Computed values

Calculations on Al2VO5 (space group Cmcm) with r2SCAN+U yield an average volume per atom of 10.0 A^3/atom.
Calculations on Hf2Pd3Cu (space group P4mm) with DFT (r2SCAN) yield an average volume per atom of 16.4 A^3/atom.
With DFT (PBEsol), we obtain for Mg36TcIr17 (space group P4/mmm, No. 123) an average volume per atom of 16.5 A^3/atom.
With r2SCAN+rVV10, we obtain for In16SnAs15 (space group I-43m, No. 217) (no spin) an average volume per atom of 28.5 A^3/atom.
With DFT (r2SCAN), we obtain for KTaWO6 (space group Ima2) an average volume per atom of 15.7 A^3/atom.
With DFT (r2SCAN), we obtain for TiNb7 (space group I4/mmm, No. 139) an average volume per atom of 17.9 A^3/atom.
Calculations on Ta2Nb5W5 (space group C2/m, No. 12) with DFT (r2SCAN) yield an average volume per atom of 17.0 A^3/atom.
Calculations on Lu2SI2 (space group R-3m, No. 166) with r2SCAN+rVV10 yield an average volume per atom of 27.8 A^3/atom.